Computed values

r2SCAN+rVV10 run on amorphous Si3N4 with 4.3 NH2 and 4.3 NH per nm², full inhibitor layer of benzoic acid (bound by PhCOOH + NH2* → C7H5O2* + NH3), 1.16 nm² cell, 4.3 molecules per nm² (remark: one patch of a glass that a learned potential made; the slab has a lower form) finished: average O-Si bond length to the surface = 1.67 Å, average Bader charge on each molecule's largest adsorbed fragment = -0.86 e, Δμz of the cell relative to the uninhibited surface, with z along the outward normal and positive meaning positive end outward = -0.08 e Å